Computed values

[HSE06] ThHgSbP in P3m1: heat of formation = -0.63 eV atom⁻¹
[HSE06] AgRb3O in Pm-3m: heat of formation = -0.48 eV atom⁻¹
[r2SCAN] Sn2CuBa in Cmcm: heat of formation = -0.50 eV atom⁻¹
[r2SCAN] SrPtGe in P-6m2: heat of formation = -0.91 eV atom⁻¹
[HSE06] Cd2LaSbO6 in R3: heat of formation = -1.85 eV atom⁻¹
[r2SCAN] Zr3Te2 in I4/mmm: heat of formation = -0.84 eV atom⁻¹
[PBEsol] Pt3SiH3 in P-3m1: heat of formation = -0.15 eV atom⁻¹
[r2SCAN] SrZn5 in P6/mmm: heat of formation = -0.24 eV atom⁻¹
[r2SCAN+D4] TaSeS in P6_3mc: heat of formation = -1.08 eV atom⁻¹
[r2SCAN] PbBr3 in R-3: heat of formation = -0.69 eV atom⁻¹
[r2SCAN] Mg6COF6 in Fm-3m: heat of formation = -2.72 eV atom⁻¹
[r2SCAN] Pb3Zr5Ge in P6_3/mcm: heat of formation = -0.57 eV atom⁻¹
[r2SCAN] defect pyrochlore TaTlO3: heat of formation = -2.48 eV atom⁻¹
[r2SCAN] PdNaP in P2_13: heat of formation = -0.52 eV atom⁻¹
[r2SCAN+rVV10] Al2YAsSe6 in Pc: heat of formation = -1.04 eV atom⁻¹
[r2SCAN] VMg2N3 in Cmc2_1: heat of formation = -1.16 eV atom⁻¹